Computed values

crystal & system & theory & remark & vacuum level difference between the polar faces (positive minus negative) [eV] \\
\hline
vacuum-separated Hf0.5Zr0.5O2 (101) slab containing 8 cation planes and constructed from the non-centrosymmetric orthorhombic structure (space group Pca2_1) & polar axis c, Hf and Zr in alternate planes, with 3 H2O taken up on each face and 1 × (H⁺ taken off on the positive face and H⁺ added on the negative face) per 37 Å² cell & PBEsol on r2SCAN+rVV10 geometries & not checked against measurements; sensitive to the arrangement of H & -0.03 \\